First-principles data

NaLiCuF6 (#149) | DFT-PBEsol (remark: without LO-TO splitting) | highest optical phonon frequency at Γ: 559 cm⁻¹
Cu2HfSe3 (C2/m) | MACE-MPA-0 (machine-learned potential) (remark: without LO-TO splitting) | highest optical phonon frequency at Γ: 213 cm⁻¹
Hf4TiSSe9 (#8) | rVV10 (remark: without LO-TO splitting) | highest optical phonon frequency at Γ: 289 cm⁻¹
MgNbZn2 (#123) | DFT-PBEsol (remark: without LO-TO splitting) | highest optical phonon frequency at Γ: 248 cm⁻¹
FrZnI3 (#36) | PET-MAD-S 1.6+D3(BJ) (machine-learned potential) (remark: without LO-TO splitting) | highest optical phonon frequency at Γ: 199 cm⁻¹
Fe3PdNi6 (#11) | PET-OMat-S (machine-learned potential) (remark: without LO-TO splitting) | highest optical phonon frequency at Γ: 272 cm⁻¹
La5YIn6 (#71) | DFT-PBEsol (remark: without LO-TO splitting) | highest optical phonon frequency at Γ: 152 cm⁻¹
Ag2AuVS4 (#121) | DFT-r2SCAN (remark: without LO-TO splitting) | highest optical phonon frequency at Γ: 434 cm⁻¹